Simulation summary

When InGa3Al2As6 in Pm is calculated with PET-OMat-S (machine-learned potential), the enthalpy of formation is -0.35 eV per atom.
When Hf on the Nb site in NbW2Mo in P2/m, monoclinic (+1% biaxial strain in the (001) plane (indexed on the ordered cell), 25% Hf doping) is calculated with DFT-PBEsol, the a is 2.772 Å, the b lattice parameter is 4.544 Å, the cell length c is 5.235 Å, the avg. dopant–NN distance (8 neighbors) is 2.788 Å and the relative change in volume per atom is 0.407 %.